Computed values

Q: What does DFT-HSE06 give for tantalum at the silicon position in 4H-silicon carbide (space group #186) (4H polytype, charge 0, spin 1/2, on the quasi-cubic site of Si, about C1 symmetry, nucleus: Si with 4 C at 1.85 to 1.89 Å, 3.15 Å from the atom with the most spin, mean of 2 alike) (remark: not fully relaxed; the isotropic part lacks core polarization)?
A: The isotropic ²⁹Si hyperfine parameter A$_{iso}$ is -53.4 MHz and the ²⁹Si dipolar hyperfine coupling T (A∥ = a$_{iso}$ + 2T) is -2.64 MHz.